Calculated properties

Crystal  System  Method  Remark  Result
W substituting for Al at the coincidence interface of Al-terminated θ-CuAl2(001) with Ta-terminated WC-type TaN(0001)  one solute atom per 1.08 nm², matched at 3:15 surface cells, rotated by 15°, TaN strained by 0.1% and -3.7%  DFT (r2SCAN)  not checked against measurements; an idealized interface, with no sites tried inside the TaN; a lower, rearranged form isn't counted; the host has moments that may be an artifact; the conductor would break within itself first; the fracture surfaces are metastable  free-surface segregation energy from a substitutional site in bulk CuAl2 (negative if bound) (solute on the CuAl2 fracture surface) -1.72 eV
substitutional Ru_Cu at the coincidence boundary between θ-CuAl₂ (001) with Al termination and TiN (001)  0.72 nm² of interface per solute atom, surface cell ratio 1:4, relative rotation 0°, residual TiN strain 0.3% / 0.3%  DFT (r2SCAN)  not checked against measurements; an idealized interface, with no sites tried inside the TiN  free-surface segregation energy from a substitutional site in bulk CuAl2 (negative if bound) (solute on the TiN fracture surface) 5.02 eV